DFT results

According to CCSD(T)//ωB97X-D3(BJ), gaseous AlF(NH2)2 (name: diamidofluoroaluminium) (remark: not checked against measurements; the ion is at best metastable) has an EA_ad of -0.18 eV and a negative-ion vertical detachment energy of 0.69 eV.
According to B2GP-PLYP-D3(BJ)//ωB97X-D3(BJ), gaseous SOF (name: fluorooxosulfur) has an EA_ad of 1.29 eV.
According to PBE0-D3(BJ)//ωB97X-D3(BJ), gaseous Ni(O2CH) (name: (formato)nickel) (remark: not checked against measurements; a ground state's spin is unsure) has an EA_ad of 0.95 eV and a negative-ion vertical detachment energy of 1.39 eV.
At the ωB97M-V//ωB97X-D3(BJ) level, gaseous CH3CHSH (remark: not checked against measurements) shows an EA_ad of 0.49 eV.
According to CCSD(T)//ωB97X-D3(BJ), gaseous B(tBu)Cl2 (name: (tert-butyl)dichloroborane) (remark: not checked against measurements) has an EA_ad of 0.23 eV and a negative-ion vertical detachment energy of 1.24 eV.
At the r2SCAN-D4//ωB97X-D3(BJ) level, gaseous CF2=CH (name: 2,2-difluorovinyl radical) (remark: this method's mean absolute error is over its lab check's limit) shows an EA_ad of 1.71 eV.
At the PBE0-D3(BJ)//ωB97X-D3(BJ) level, gaseous CuCp(NMe3) (name: (cyclopentadienyl)(trimethylamine)copper) (remark: not checked against measurements; the ion is at best metastable; a dipole-bound anion wouldn't show in this basis) shows an AEA to a weakly bound anionic complex of fragments of -0.50 eV.
According to ωB97M-V//ωB97X-D3(BJ), gaseous ZnEt(thf) (name: ethyl(tetrahydrofuran)zinc) (remark: not checked against measurements) has an AEA to a weakly bound anionic complex of fragments of 0.83 eV.
At the B2GP-PLYP-D3(BJ)//ωB97X-D3(BJ) level, gaseous Si(nBu)F3 (name: butyltrifluorosilane) (remark: the ion is at best metastable; a dipole-bound anion wouldn't show in this basis) shows an EA_ad of -1.00 eV.
At the ωB97M-V//ωB97X-D3(BJ) level, gaseous SnCl2(O2CH) (name: dichloro(formato)tin) (remark: not checked against measurements) shows an adiabatic EA with rearrangement of the anion of 3.97 eV.
At the B2GP-PLYP-D3(BJ)//ωB97X-D3(BJ) level, gaseous TeHCl (name: chlorohydridotellurium) shows an EA_ad of 1.70 eV.
According to r2SCAN-D4//ωB97X-D3(BJ), gaseous SiEt2Cl2 (name: dichlorodiethylsilane) (remark: this method's mean absolute error is over its lab check's limit; the ion is at best metastable) has an EA_ad of 0.09 eV.
At the CCSD(T)//ωB97X-D3(BJ) level, gaseous GeMe3Br (name: bromotrimethylgermane) (remark: not checked against measurements; the ion is at best metastable; a dipole-bound anion wouldn't show in this basis) shows an AEA to a weakly bound anionic complex of fragments of -0.17 eV.
At the ωB97M-V//ωB97X-D3(BJ) level, gaseous WF4(OH) (name: tetrafluoro(hydroxo)tungsten) (remark: not checked against measurements; a ground state's spin is unsure) shows an EA_ad of 1.94 eV and a negative-ion vertical detachment energy of 2.68 eV.
At the ωB97M-V//ωB97X-D3(BJ) level, gaseous MoO2(acac) (name: (acetylacetonato)dioxomolybdenum) (remark: not checked against measurements; a ground state's spin is unsure) shows an EA_ad of 1.30 eV and a negative-ion vertical detachment energy of 1.60 eV.
At the B2GP-PLYP-D3(BJ)//ωB97X-D3(BJ) level, gaseous GaMe2(OH) (name: hydroxodimethylgallium) (remark: not checked against measurements; the ion is at best metastable) shows an EA_ad of -0.11 eV and a negative-ion vertical detachment energy of 0.74 eV.
At the PBE0-D3(BJ)//ωB97X-D3(BJ) level, gaseous SiCl2(NMe2)2 (name: dichlorobis(dimethylamino)silane) (remark: not checked against measurements; the ion is at best metastable; a dipole-bound anion wouldn't show in this basis) shows an EA_ad of -0.15 eV.
According to B2GP-PLYP-D3(BJ)//ωB97X-D3(BJ), gaseous CuCp(CNMe) (name: (cyclopentadienyl)(methyl isocyanide)copper) (remark: not checked against measurements; the ion is at best metastable; a dipole-bound anion wouldn't show in this basis) has an EA_ad of -0.18 eV.
According to r2SCAN-D4//ωB97X-D3(BJ), gaseous Si(NHMe) (name: (methylamido)silicon) (remark: not checked against measurements; a ground state's spin is unsure; the ion is at best metastable) has an EA_ad of 0.20 eV and a negative-ion vertical detachment energy of 0.44 eV.
According to B2GP-PLYP-D3(BJ)//ωB97X-D3(BJ), gaseous Co(NH2)2 (name: diamidocobalt) (remark: not checked against measurements; spin-contaminated) has an EA_ad of 0.64 eV and a negative-ion vertical detachment energy of 0.81 eV.
At the PBE0-D3(BJ)//ωB97X-D3(BJ) level, gaseous Te(iPr)2 (name: diisopropyltellurium) (remark: not checked against measurements; the ion is at best metastable) shows an AEA to a weakly bound anionic complex of fragments of -0.04 eV and an anion vertical detachment energy (anion consists of loosely bound fragments) of 1.82 eV.
At the r2SCAN-D4//ωB97X-D3(BJ) level, gaseous ZrBr2 (name: zirconium dibromide) (remark: not checked against measurements; a ground state's spin is unsure) shows an EA_ad of 1.19 eV and a negative-ion vertical detachment energy of 1.23 eV.
At the ωB97M-V//ωB97X-D3(BJ) level, gaseous CH3CFCH3 (remark: not checked against measurements) shows an EA_ad of 0.16 eV.
According to PBE0-D3(BJ)//ωB97X-D3(BJ), gaseous SiF3(NH2) (name: aminotrifluorosilane) (remark: not checked against measurements; the ion is at best metastable; a dipole-bound anion wouldn't show in this basis) has an EA_ad of -0.70 eV.